First-principles data

When Cu2InGaS4 (I-4) is calculated with DFT (LDA), the calculated E_g^dir is 0.451 eV.
When iron diphosphide (I4/mcm, no. 140) is calculated with DFT-HSE06 (remark: without LO-TO splitting), the top zone-centre optical mode is 450 cm-1.
When Co6NbTa (Fm-3m, no. 225) ((110) biaxial strain, ε = +2%) is calculated with PET-OMat-S (machine-learned potential), the total energy per atom referenced to zero strain is 12.20 meV atom⁻¹ and the mean in-plane stress (negative in compression) is 7.747 GPa.
When SbTi3 (Pm-3m, no. 221) is calculated with rSCAN, the formation energy from the elements is -0.4 eV atom⁻¹.
We ran PET-OMAD-S (machine-learned potential) on Ta4TiW5 (P4/mmm, no. 123) and found that its elastic constant C44 is 49.03 GPa, its Hill-averaged Poisson ratio is 0.394, its v_L (polycrystal) is 4.089 km s⁻¹, its S-wave velocity of the polycrystalline material is 1.708 km s⁻¹ and its Debye temperature Θ_D from the average sound velocity is 226.7 K.
We ran r2SCAN-L on CdHgMgTe3 (Cm, no. 8) (remark: doubtful: it includes the strain energy of another functional's geometry) and found that its formation energy from the elements is -0.5 eV atom⁻¹.
We ran DFT-r2SCAN on CuLaSb (P6_3/mmc, no. 194) and found that its DOS within ~0.2 eV of E_F is 0.771 states/eV per atom, its ħω_p (directional average) is 3.143 eV, its intraband plasma frequency ω_p (E ∥ ab) is 3.414 eV, its intraband plasma energy for polarisation parallel to the c axis is 2.516 eV, its direction-averaged ρλ is 17.54 10⁻¹⁶ Ω m² and its in-plane ρλ product is 15.87 10⁻¹⁶ Ω m².
When Bi2CaO6Pd (R3, no. 146) is calculated with DFT-r2SCAN, the total (electronic + ionic) dielectric constant is 41.